Formula  Space group  Case  Method  Remark  Result
IrNb  No. 123  -  HSE06 hybrid DFT  -  density of states within about 0.4 eV of the Fermi energy 0.660 states/eV per atom
AlWMoTa  No. 139  -  r2SCAN meta-GGA  -  density of states within about 0.4 eV of the Fermi energy 0.823 states/eV per atom; Hill-averaged shear modulus GH 62.45 GPa; VRH Young's modulus 170.1 GPa; enthalpy of mixing ΔH_mix from the P4/mmm end members Ta2WAl and Mo2WAl 52.56 meV per atom; isotropic Poisson ratio (VRH) 0.362; longitudinal sound velocity vl (polycrystalline) 4.803 km s⁻¹
Rh2MoW  No. 25  neutral W-on-Rh antisite (site 2 of 2), simulation box of 32 atoms  DFT (PBEsol)  -  density of states within about 0.4 eV of the Fermi energy 0.806 states/eV per atom
Ir2ZrHfSb2  No. 111  -  vdW-DF3-opt2  -  density of states within about 0.4 eV of the Fermi energy 0.340 states/eV per atom; enthalpy of mixing ΔH_mix from the P-42m end members HfIrSb and ZrIrSb -5.705 meV per atom
VSiC2  P3m1  P substituting for Si (site 2 of 3), 1 in 12  HSE06 hybrid DFT  -  density of states within about 0.4 eV of the Fermi energy 0.212 states/eV per atom
SnYMg14  No. 38  neutral Mg vacancy (site 4 of 7), simulation box of 32 atoms  DFT (PBEsol)  -  density of states within about 0.4 eV of the Fermi energy 0.459 states/eV per atom
Ni2Ti13  No. 2  Ti-site Mo (next to 3 Ni and 11 Ti), doped with 3.85% molybdenum  DFT-LDA  -  density of states within about 0.4 eV of the Fermi energy 1.334 states/eV per atom
epsilon-TiO  -  Ti-site Zn (6-fold site), substituted fraction x = 1/18  DFT (PBEsol)  -  density of states within about 0.4 eV of the Fermi energy 0.187 states/eV per atom
Zn6IrBa2  No. 164  -  OFR2  -  density of states within about 0.4 eV of the Fermi energy 0.537 states/eV per atom
Sc6SiS5  No. 12  Si-site In, substituted fraction x = 1/4  HSE06 hybrid DFT  -  density of states within about 0.4 eV of the Fermi energy 0.353 states/eV per atom
Pt7VGe2  No. 139  vanadium-site Hf, substituted fraction x = 1/5  r2SCAN meta-GGA  -  density of states within about 0.4 eV of the Fermi energy 0.461 states/eV per atom; spin polarization around the Fermi energy 27.41 %; total magnetic moment per cell 6.467 Bohr magnetons; largest single-site spin moment (m_max) 1.703 Bohr magnetons
Cu2TiZrSi4  No. 99  neutral Cu-on-Zr antisite, simulation box of 32 atoms  HSE06 hybrid DFT  -  density of states within about 0.4 eV of the Fermi energy 0.276 states/eV per atom
Al2GaC  No. 194  Al-site Cd, substituted fraction x = 1/36  r²SCAN+D3(BJ)  -  density of states within about 0.4 eV of the Fermi energy 0.240 states/eV per atom
AuRh2Y5  No. 69  Au-site Pd, substituted fraction x = 1/4  r²SCAN+SOC  -  density of states within about 0.4 eV of the Fermi energy 0.808 states/eV per atom
GaTa2C MAX phase  -  -  MS-PBEl  -  density of states within about 0.4 eV of the Fermi energy 0.341 states/eV per atom
Au4Mg6Sr  No. 187  neutral Mg vacancy (11-fold site), simulation box of 33 atoms  r²SCAN+D3(BJ)  -  density of states within about 0.4 eV of the Fermi energy 0.394 states/eV per atom
Pt2Se3Te  No. 12  -  r²SCAN+D3(BJ)  -  density of states within about 0.4 eV of the Fermi energy 0.286 states/eV per atom
Sn3S3Se2Te  No. 1  Te-site Bi, substituted fraction x = 1/4  rVV10  -  density of states within about 0.4 eV of the Fermi energy 0.254 states/eV per atom
TaSi2C3  No. 8  neutral Ta vacancy (site 1 of 2), simulation box of 36 atoms  TPSS  -  density of states within about 0.4 eV of the Fermi energy 0.186 states/eV per atom
AlZnCuPd  No. 99  -  vdW-DF-cx  -  density of states within about 0.4 eV of the Fermi energy 0.273 states/eV per atom
τ-MnAl  P4/mmm  Co substituting for Mn, 1 in 16  r²SCAN+rVV10  doubtful  density of states within about 0.4 eV of the Fermi energy 0.526 states/eV per atom; spin polarization around the Fermi energy -40.10 %; total magnetic moment per cell 39.52 Bohr magnetons; largest single-site spin moment (m_max) 2.935 Bohr magnetons
CoPdO2 delafossite  -  Pd-site Lu, substituted fraction x = 1/7  DFT (PBEsol)  -  density of states within about 0.4 eV of the Fermi energy 0.321 states/eV per atom
Mo3VGe5Si3  No. 6  neutral vanadium-on-Mo antisite (site 1 of 3), simulation box of 24 atoms  r²SCAN+SOC  -  density of states within about 0.4 eV of the Fermi energy 0.338 states/eV per atom
Al4SrBa  No. 216  Sr-site Ca, substituted fraction x = 1/4  DFT (PBEsol)  -  density of states within about 0.4 eV of the Fermi energy 0.515 states/eV per atom